Computed values

formula	system	method	remark	result
amorphous SiO2 with 4.1 OH per nm²	reaction O-SiH2(NEt2)* → O-SiH2(NHEt)* + CH2=CH2 (alkene elimination; following O-H* + SiH2(NEt2)2 → O-SiH2(NEt2)* + HNEt2; the grafted Si is bonded to one O of the surface), 1.45 nm² cell	r2SCAN+rVV10	not checked against measurements; one patch of a glass that a learned potential made	reaction energy (to the separated products) 1.07 eV; reaction energy (to the separated products, at the best site found) 0.98 eV; reaction energy (to the adsorbed products, before desorption) 0.96 eV; desorption energy of the gaseous product 0.11 eV
amorphous InGaZnO4	O atom (bonded to 1 In, 1 Ga and 1 Zn; 3.04 Å from the defect) at interstitial H (charge -1; as a hydroxyl; nearest metals Zn at 2.3 Å, Ga at 2.5 Å, Zn at 2.8 Å, Ga at 2.9 Å and Ga at 3.2 Å)	HSE06 on r2SCAN geometries	such values missed their lab check; a learned potential made the glass; it may ionize in a larger cell; metals trap two of the electrons, and in HSE06 such forms are almost never as stable as charge +1; includes a lasting rearrangement of the glass	quadrupole coupling C_Q of ¹⁷O 5.57 MHz